Computed values

F substituting for O (1-fold site) in SrCaS2O8 (space group P-3m1) (1 in 24) was studied in PBEsol, where its ΔE_sub equals 1.47 eV.